formula; case; method; remark; result
bare w-ZnO(10-10); "surface O atom (bonded to 4 Zn; 0.2 Å below the adsorbate-free surface's top heavy atom; one of 2 alike) beside reacted MoO2Cl2 (split into ClMoO2 (on O and Zn) and Cl (on Zn)), coverage = 0.75/nm2"; HSE06 ΔSCF on r2SCAN+rVV10 geometries; "its lab check passed, but had no case like this; other products may be lower"; "BE(O 1s) relative to E_vac of the surface prior to adsorption (single-line experimental calibration) 534.87 eV; ΔBE(O 1s) vs. the substrate peak -0.50 eV"
clean Co(0001) surface; O atom (bonded to C, and to 2 Co of the surface) of intact adsorbed tricarbonyl(1,3-cyclohexadiene)ruthenium, coverage = 1.19/nm2; r2SCAN ΔSCF on r2SCAN+rVV10 geometries; its lab check passed, but had no case like this; BE(O 1s) relative to the Fermi edge with single-line experimental calibration 531.52 eV
aminated monoclinic HfO2(001), with 3.8 bridging NH2 and 3.8 bridging OH per nm²; "surface O atom (bonded to 2 Hf; accepting an H bond from N; 0.9 Å below the adsorbate-free surface's top heavy atom) beside reacted Hf(NMe2)4 (turned into C8H25HfN4 (with H from the slab, on N and O)), coverage 0.95 per nm²"; HSE06 ΔSCF on r2SCAN+rVV10 geometries; "its lab check passed, but had no case like this; the surface is metastable, as it has a lower form; other products may be lower"; "BE(O 1s) relative to E_vac of the surface prior to adsorption (single-line experimental calibration) 533.83 eV; ΔBE(O 1s) vs. the substrate peak -0.86 eV"
hydroxylated monoclinic ZrO2(-111), with 4.5 bridging OH per nm²; "surface O atom (bonded to H and Zr, and to In of the adsorbate; 0.4 Å above the adsorbate-free surface's top heavy atom) beside intact adsorbed InMe3, coverage 0.75 per nm²"; HSE06 ΔSCF on r2SCAN+rVV10 geometries; "its lab check passed, but had no case like this; a bond of the surface opens"; "BE(O 1s) relative to E_vac of the surface prior to adsorption (single-line experimental calibration) 536.05 eV; ΔBE(O 1s) vs. the substrate peak 1.41 eV"
bare, unpassivated (111) Cu2O; "surface O atom (bonded to 3 Cu, and to Si of the adsorbate; level with the adsorbate-free surface's top heavy atom) beside reacted SiHCl3 (split into Cl2HSi (on Cu and O) and Cl (on Cu)), coverage = 0.81/nm2"; PBEsol ΔSCF on r2SCAN+rVV10 geometries; "its lab check passed, but had no case like this; another termination may be more stable; the surface is metastable, as it has a lower form; includes a rearrangement of the slab; other products may be lower"; "BE(O 1s) relative to E_vac of the surface prior to adsorption (single-line experimental calibration) 537.47 eV; ΔBE(O 1s) vs. the substrate peak 1.47 eV"
α-Al2O3 (0001) (hydroxylated, bridging OH: 15.3 nm⁻²); "surface O atom (bonded to H and 2 Al, and to Ta of the adsorbate; donating 2 H bonds to O; level with the adsorbate-free surface's top heavy atom) beside the adsorbed product of the step O-H* + O-TaCl4* → (O)2TaCl3* + HCl (earlier: TaCl5 binds at O-H and loses Cl as HCl), coverage = 0.73/nm2"; r2SCAN ΔSCF on r2SCAN+rVV10 geometries; "its lab check passed, but had no case like this; the product may have lower forms"; "BE(O 1s) relative to E_vac of the surface prior to adsorption (single-line experimental calibration) 536.22 eV; ΔBE(O 1s) vs. the substrate peak 1.98 eV; O 1s XPS shift due to initial-state effects, measured from the substrate's own peak 1.67 eV; final-state component of the O 1s CLS (referenced to the substrate line) 0.31 eV"
W(110), with half a layer of O in threefold hollows (2×1); "O atom (in O2Ru; bonded to Ru, and to 2 W of the surface) of reacted RuO4 (split into O2Ru (on W) and 2 × O (on W)), coverage 0.88 per nm²"; RPBE ΔSCF on r2SCAN+rVV10 geometries; "its lab check passed, but had no case like this; other products may be lower"; BE(O 1s) relative to the Fermi edge with single-line experimental calibration 530.12 eV
clean Mo(110) surface; O atom (bonded to C, and to 2 Mo of the surface) of intact adsorbed COS, coverage = 0.89/nm2; RPBE ΔSCF on r2SCAN+rVV10 geometries; "its lab check passed, but had no case like this; partly dissociated, with a bond stretched by over 18%; at best metastable, as a reacted form is lower"; BE(O 1s) relative to the Fermi edge with single-line experimental calibration 531.23 eV